DFT results

Sc3BO6 (101) surface (#62) by r²SCAN → surface energy 1.49 J/m2
Cu2BeGeTe4 (102) surface (#121) by r²SCAN → adsorption energy of whole H2 in r2SCAN -0.06 eV
Fe3AlGe (iron aluminum germanide) (#166), (10-11) facet by r²SCAN → surface energy 1.80 J/m2
HgCdTeSe (#160) by r²SCANh → calculated band gap 0.45 eV